Simulation summary

According to r2SCAN+rVV10//rev-vdW-DF2, the reaction Zr(cyclo[CCHCHCHCH])(Cp)* → Zr(Cp)* + cyclo[CCHCHCHCH]* on Si-terminated ZrSi2(021) (axes c < a < b) (remark: the same calculation in rev-vdW-DF2 missed its lab check) has a reaction barrier measured from the adsorbed reactant of 1.96 eV.
At the rev-vdW-DF2 level, AlH(CH3)2* → AlH(CH3)* + CH3* on RuAl(100) with Al termination and a CO precoverage of 11.2 per nm² (slab cell with a surface area of 1.07 nm²) (remark: this method missed its lab check on clean surfaces' barriers; an adsorbed state may be short-lived; the layer rearranges into a higher form than its reference, and a lower one may exist; the barrier may be too low, as DFT didn't follow the whole path) shows a reaction barrier measured from the adsorbed reactant of 1.96 eV.
At the r2SCAN+rVV10//rev-vdW-DF2 level, cyclo[CH2CH2CH2CH2CH2CH]_ads → cyclo[CH2CH2CH2CH2CHCH]_ads + H_ads at the iridium (100) surface (remark: the same calculation in rev-vdW-DF2 missed its lab check) shows a reaction barrier measured from the adsorbed reactant of 0.30 eV.
According to RPBE//rev-vdW-DF2, the reaction Ru(C2H5)Cp(CO)2* → Ru(C2H5)Cp(CO)* + CO* on Ru(0001) precovered with 7.5 NH per nm² (slab cell with a surface area of 1.59 nm²) (remark: the layer has a lower arrangement that the search missed; the reactant is unbound in this method, so this means little) has a reaction barrier measured from the adsorbed reactant of 0.36 eV.